{"formula": "Mg3ZnSTe3", "sg": "R3m, rhombohedral", "xc": "PBEsol", "computed min. direct gap [eV]": 1.522}
{"formula": "YTlSe2", "sg": "P63/mmc, hexagonal", "xc": "DD-PBE0", "computed min. direct gap [eV]": 2.858}
{"formula": "Sc4Se3SCl4", "sg": "Fmm2, orthorhombic", "case": "+1% biaxial strain in the (001) plane", "xc": "HSE06+D3(BJ)", "computed min. direct gap [eV]": 2.547, "total energy per atom referenced to zero strain [meV per atom]": 2.031, "half-trace of the in-plane stress tensor (compression negative) [GPa]": 1.373}
{"formula": "MgZnSiO4", "sg": "Imma", "xc": "PBEsol", "computed min. direct gap [eV]": 3.035}
{"formula": "LuAlTa2O8", "sg": "Imm2, orthorhombic", "xc": "HSE06", "computed min. direct gap [eV]": 4.434}
{"formula": "Cd2SnO4", "sg": "Pbam", "case": "+0.75% uniaxial strain along [001]", "xc": "evGW@r2SCAN", "computed min. direct gap [eV]": 2.007}
{"formula": "La2CF2", "sg": "P-3m1, trigonal", "xc": "DD-RSH-CAM", "computed min. direct gap [eV]": 1.793}
{"formula": "SrMg2H6", "sg": "P4/mmm, tetragonal", "case": "at 16 GPa", "xc": "N12", "computed min. direct gap [eV]": 2.558}
{"formula": "LiScC", "sg": "F-43m, cubic", "case": "+2% uniaxial strain along [111], other dimensions held", "xc": "r2SCAN", "computed min. direct gap [eV]": 1.227}
{"formula": "MgGa2SiN4", "sg": "I-42m, tetragonal", "case": "at 3 GPa", "xc": "r2SCAN", "computed min. direct gap [eV]": 3.660}
{"formula": "Hf2TiSnC4", "sg": "P3m1, trigonal", "xc": "DD-RSH-CAM", "computed min. direct gap [eV]": 1.842}
{"formula": "Ca2NI", "sg": "P63/mmc, hexagonal", "case": "+2% biaxial strain in the (10-10) plane", "xc": "HSE06", "computed min. direct gap [eV]": 3.286}
{"formula": "Zn2SCl2", "sg": "P-3m1, trigonal", "xc": "PBE0", "computed min. direct gap [eV]": 3.933}
{"formula": "KCaIrH6", "sg": "F-43m", "xc": "PBEsol", "computed min. direct gap [eV]": 3.117}
{"formula": "SnPbSi2O8", "sg": "Cmmm", "case": "on the lattice of SnGeSi2O8", "xc": "SCAN", "computed min. direct gap [eV]": 2.719}
{"formula": "Ca3MoO6", "sg": "R-3", "xc": "LDA", "computed min. direct gap [eV]": 2.678}
{"formula": "TlSiP", "sg": "R3m, rhombohedral", "case": "on the lattice of AlSiP", "xc": "r2SCAN", "computed min. direct gap [eV]": 0.488}
{"formula": "radium telluride (RaTe)", "sg": "Fm-3m, cubic", "xc": "HISS+SOC", "computed min. direct gap [eV]": 2.641}
{"formula": "ordered Al0.75Ga0.25O", "sg": "P1, triclinic", "case": "-1.2% uniaxial strain along [001]", "xc": "HSE06", "computed min. direct gap [eV]": 3.743}
{"formula": "In3Al2P4Sb", "sg": "R3m", "case": "+1.5% biaxial strain in the (0001) plane", "xc": "HSE06", "computed min. direct gap [eV]": 0.307, "total energy per atom referenced to zero strain [meV per atom]": 4.927, "half-trace of the in-plane stress tensor (compression negative) [GPa]": 2.056}
{"formula": "CaLa2TiO6", "sg": "R-3", "xc": "r2SCAN+rVV10", "computed min. direct gap [eV]": 3.779}
{"formula": "MgPbHg2S4", "sg": "Cm, monoclinic", "xc": "PBEsol", "computed min. direct gap [eV]": 0.750}
{"formula": "2H-zinc(II) sulfide", "case": "-0.8% uniaxial strain along [11-20]", "measured": "unstrained ZnS (2H, P63mc): band gap = 3.91 eV (2 K, gap at Gamma)", "xc": "mTASK", "computed min. direct gap [eV]": 4.198}
{"formula": "Li3Lu2ScPt3Pb3", "sg": "Imm2, orthorhombic", "xc": "HSE06", "computed min. direct gap [eV]": 0.656}